Simulation summary

Within LDA, α-In2Se3-type GaInSe3 QL, atomic order Se-Ga-Se-In-Se (bottom first) (polar form = fourfold metal below, reversed form = fourfold metal above, evaluated at the polar form's lattice) (remark: not checked against measurements) is found to have an energy of the valence band top measured from the vacuum level above of -5.333 eV and an E_CBM w.r.t. the vacuum above the top surface of -4.289 eV.
An In atom (with a share of the trapped electrons; neighbours O at 2.07, 2.16, 2.23 and 2.24 Å; nearest metal In at 2.91 Å; 1.88 Å from the defect) at an O vacancy with one H 2.5 Å away (charge -1; as H on metal; the missing O was bonded to 4 In; the metals nearest to the vacant site are In at 1.6 Å, In at 1.9 Å, In at 2.4 Å, In at 2.6 Å and Zn at 3.6 Å) in amorphous ternary oxide containing indium and zinc in a mole ratio of 2 to 1 was studied in r2SCAN (remark: a learned potential made the glass; it may ionize in a larger cell; metals trap two of the electrons, and in HSE06 such forms are almost never as stable as charge +1), where its s-electron gain inside the atomic sphere vs. the same atom with no defect equals 0.09.
The etch step (*N)SiF3 + CF4(g) → *N(CF3) + SiF4(g) (CF4 breaking the last Si-N back bond; once the site has reacted with 2 HF) on amorphous Si3N4 with 4.3 F and 4.3 NH per nm² (at the Si that starts bonded to F at 1.57, F at 1.58, F at 1.58 and N at 1.67 Å, whose 1.67 Å bond breaks, 1.16 nm² cell) was studied in transition-state theory on RPBE//r2SCAN+rVV10 (remark: r2SCAN+rVV10 missed its lab check on barriers; a structure isn't fully relaxed; its edge-sharing tetrahedra may be unusually reactive; one patch of a glass that a learned potential made; one site of one small amorphous model; the surface is metastable, as it has a lower form), where its log10 of the reaction rate per free site in s⁻¹ from the gas phase at 1 Torr and 25 °C equals -64.8, its log10 of the reaction rate per free site in s⁻¹ from the gas phase at 1 Torr and 250 °C equals -36.2 and its log10 of the reaction rate per free site in s⁻¹ from the gas phase at 1 Torr and 600 °C equals -20.8.
Within HSE06 (relaxed in HSE06), a single Cl-for-O substitution in an amorphous oxide with cation composition In:Ga:Zn = 3:1:1 (EF = E_CBM, μ referenced to ½Cl2 and ½O2) (remark: a learned potential made the glass; not checked against measurements; some sites trap no further electrons) is found to have a formation energy spread (1σ) over sites at charge +1 of 0.72 eV.
A Pd-on-Al substitution (PdAl) in rhombohedral LaAlO3 was studied in DD-RSH-CAM (remark: less sure for a partly filled d or f shell; r2SCAN misplaces the host's 4f levels; a charge may not be stable; the host's gap may be too wide), where its (+1/0) charge transition level above the VBM equals 3.04 eV, its (+1/0) charge transition level below the CBM equals 3.37 eV, its (0/-1) charge transition level above the VBM equals 3.26 eV and its (0/-1) charge transition level below the CBM equals 3.16 eV.
Mg on Si's site in GeSi3 (space group P-4m2) (an ordered alloy, on the 2g site with 2 Si + 2 Ge neighbours at a mean 2.38 Å) was studied in DD-RSH-CAM (remark: a charge may not be stable; this method missed its lab check), where its lowest thermodynamically stable charge state equals -2 e.
A Ta-on-Ga substitution (TaGa) in zinc-blende GaAs (total magnetization (μB): 1 for q = +1, 2 for q = 0) was studied in HISS, where its generalised configuration coordinate offset ΔQ between the +1 and 0 charge states equals 1.33 amu^½ Å and its largest atom displacement on changing charge state, +1/0 equals 0.04 Å.
An O atom (bonded to H and C, and to Zn of the surface; donating an H bond to O) of intact adsorbed MeOH on fluorinated wurtzite ZnO(10-10), with 11.9 F per nm² (coverage 0.75 per nm²) was studied in PBEsol ΔSCF on r2SCAN+rVV10 geometries (remark: not checked against measurements; the surface is metastable, as it has a lower form), where its O 1s XPS chemical shift referenced to gaseous methanol (O bonded to H and C) equals -0.22 eV.
Within r2SCAN+rVV10, the reaction HF(g) → HF(surface, split or whole) on fluorinated anatase TiO2(001) with 4.7 terminal F per nm², after adsorption of 4.7 HF per nm² (1.28 nm² slab cell) (remark: not checked against measurements; a rebuilt layer, which a real surface needn't reach) is found to have an avg. reaction energy, zero to current coverage of -1.30 eV and a ΔEr averaged over the coverage interval starting at 3.1 nm⁻² and ending at this coverage of -1.19 eV.
Within r2SCAN+rVV10//rev-vdW-DF2, the reaction Si2Cl6* → 2 SiCl3* on Co/Si-terminated CoSi(100) precovered with 1.9 (EtCp) per nm² (slab cell with a surface area of 1.56 nm²) (remark: the same calculation in rev-vdW-DF2 missed its lab check on clean surfaces' barriers; the barrier may be far too high, as the top wasn't joined to the reactant; no saddle, as the path falls straight to the products; the slab's lower magnetic state isn't used) is found to have an activation energy along the proposed path, from the adsorbed reactant of 1.06 eV and a highest energy on the proposed pathway, relative to the vapor-phase reactant of -0.43 eV.
a 2-atom Rh cluster on Si(111), with one CH3 on each top Si atom (lowest flat-lying form) was studied in r2SCAN+rVV10 (remark: may include a change of the surface itself; an atom lies within the surface; the lowest form lies wholly beneath the top layer), where its shortest Rh-Rh internuclear distance in the cluster equals 3.29 Å, its shortest distance to a surface Si atom equals 2.25 Å, its net atomic charge summed over the cluster, Bader method equals -1.88 e, its cluster net spin magnetic moment from Hirshfeld analysis equals 0.0 μ_B and its adhesion energy from a single-point free-cluster reference at the supported geometry (positive if bound) equals 9.06 eV.
a bilayer of GaSe-type Ga2SeTe (Te-Ga-Ga-Se from the bottom) on SnSe2 sliding from AbC AccA to AbC BaaB stacking (stacking written from the bottom layer up, anion sites capitalized, lattice mismatch fully accommodated by strain) was studied in LDA (remark: not checked against measurements; rough, as the gap is nearly or fully closed), where its Δ(V_vac,top − V_vac,bottom) equals -21.6 mV, its switchable 2D sheet polarization (half the size of the change in dipole per area normal to the plane) equals 0.096 pC/m, its ΔEs per unit cell, starting from AbC AccA stacking equals 34.46 meV per unit cell, its ΔE/A for sliding out of AbC AccA stacking equals 2.729 meV/Å², its ΔEs per unit cell, starting from AbC BaaB stacking equals 11.64 meV per unit cell and its peak τ along the sliding path out of AbC AccA stacking equals 519 MPa.